When Y₄O₅ [Iba2] (spin polarisation off) is calculated with r2SCAN, the density is 4.80 g cm⁻³ and the cohesive energy E_c is 6.95 eV/atom.
When BaFe2S4 [I422] (transition: Néel) is calculated with r²SCAN linear response, the mean-field Néel temperature T_N from linear-response theory is 1884 K, the paramagnetic Curie temperature θ_p from linear-response theory is -2041 K, the width of the magnon spectrum calculated by linear response is 225 meV and the spin-wave velocity v_sw from linear-response theory is 100.8 km/s.
We ran AFQMC on cohesion (against r²SCAN) on Zn₃MoO₆ [R3] and found that its change in cohesive energy on going from DFT to auxiliary-field QMC is -0.03 eV/atom.
When Mo₂₆Si [Im3̄m] (spin polarisation off) is calculated with r2SCAN, the density is 10.01 g cm⁻³, the cohesive energy E_c is 5.62 eV/atom and the DOS(E_F) is 0.508 per eV per atom.
When G-La2Si2O7 [P21/c] (gap: HSE06, wavelength: 265, thickness: 500) is calculated with r²SCAN with independent particles and HSE06's gap, where absorption reaches 1 per μm (remark: by direct transitions alone, 0.12 eV above the indirect gap), the photon energy at α = 1 × 10⁴ cm⁻¹ is 7.06 eV.
We ran r2SCAN on the Mn₃SnN (130) surface [Cmcm] and found that its surface energy is 0.79 J/m².
When Ca₂FeNbO₆ [P1] is calculated with r2SCAN, the shear modulus is 87 GPa and the elastic modulus is 222 GPa.
We ran r2SCAN on Co₅Al₆ [Immm] and found that its shear modulus is 112 GPa and its elastic modulus is 269 GPa.
When NiSbO(PO₄) [P2₁/c] is calculated with r²SCAN+U+rVV10, the atomic volume is 12.4 Å3/atom.
We ran r2SCAN on CrRu3Ga2 [P-3m1] and found that its density is 10.17 g cm⁻³, its E_hull (compound itself excluded from the hull) is 2 meV atom⁻¹, its cohesive energy E_c is 4.93 eV/atom and its DOS(E_F) is 0.62 per eV per atom.
When CuO [Cccm] is calculated with HSEsol, the formation energy from the elements is -0.65 eV/atom. In experiments on CuO (monoclinic, C2/c), the formation enthalpy is -157.3 kJ/mol, or -0.8152 eV/atom.
When ScMoN₂ [F4̄3m] is calculated with r2SCAN, the formation energy from the elements is -1.39 eV/atom.
We ran r2SCAN on LiThHfN3 [Pnma] (no spin) and found that its atomic volume is 12.2 Å3/atom.
We ran r²SCAN+U+rVV10 on PbMnZrO₅ [P3m1] and found that its formation energy from the elements is -2.39 eV/atom.
When (SCl₃)(ICl₄) [P2₁/c] is calculated with HSE06+D3, the calculated band-gap energy is 2.97 eV.
When BaNiAlSi₂ [Imm2] is calculated with r2SCAN, the density is 4.84 g cm⁻³, the E_hull (compound itself excluded from the hull) is 195 meV atom⁻¹, the cohesive energy E_c is 4.28 eV/atom and the DOS(E_F) is 0.37 per eV per atom.
We ran r2SCAN on the MnPdGe (012) surface [Pnma] and found that its work function φ is 4.46 eV.
When the cubic spinel CuIn₅S₈ (100) surface is calculated with r²SCAN+rVV10, the surface energy is 0.48 J/m².
We ran r2SCAN on NbMn2C2 [R-3m] and found that its largest site-resolved magnetic moment is 2.39 μB, its μ_0M_s is 1.03 T and its magnitude of the spin polarization at the Fermi level is 11 %.
When Hf₂O₃Se [P2₁/m] is calculated with r²SCAN+rVV10, the density is 7.56 g cm⁻³, the E_hull (compound itself excluded from the hull) is 242 meV atom⁻¹ and the cohesive energy E_c is 7.15 eV/atom.
We ran r2SCAN on Mn5NiSi6 [P21] and found that its net magnetic moment μ is 0.00 μ_B/atom.
When MgScAlO₄ [R3m] is calculated with r2SCAN, the shear modulus is 81 GPa and the elastic modulus is 211 GPa.
When CaAg₂WS₄ [Pma2] is calculated with r2SCAN, the atomic volume is 24.4 Å3/atom.
When Ge5Si3O16 [Cmmm] is calculated with a learned potential, Reuss's bound at 300 K, on a structure that the potential relaxed and DFT didn't, the K_R (300 K, MLIP) is 270.4 GPa.
When Ba5Ti2Re2O13 [Cmcm] is calculated with HSE06, the calculated band-gap energy is 1.20 eV.
When Y₂GeTe₄ [Cm] is calculated with r²SCAN+rVV10, the calculated minimum direct band gap is 1.03 eV.
When TlRuO3 [R-3] is calculated with HSE06, the formation energy from the elements is -0.90 eV/atom.
When Bi2CuAlS5 [Cmc21] (no spin) is calculated with r²SCAN+rVV10, the formation energy from the elements is -0.64 eV/atom.
We ran PBEsol+DMFT at 600 K with a fixed double counting, paramagnetic on NbV2C [Cmcm] and found that its gap in the paramagnetic DMFT spectral function is 0.0 eV, its ratio of the DMFT effective mass to the band mass is 1.19, its linear specific-heat coefficient γ (DMFT, per f.u.) is 5.6 mJ/(mol K²), its max. local √⟨m_z²⟩ (DMFT) is 1.79 μB and its largest screened local moment along one axis from paramagnetic DMFT is 0.12 μB.
We ran r2SCAN on AgAlTi₂O₆ [R3̄] and found that its formation energy from the elements is -2.78 eV/atom.
When SrZr(BO₃)₂ [P3̄1c] is calculated with r2SCAN, the calculated band-gap energy is 5.21 eV.
When lithium ozonide (LiO₃) [Imm2] is calculated with r²SCAN+rVV10, the largest site-resolved magnetic moment is 0.27 μB and the μ_0M_s is 0.00 T.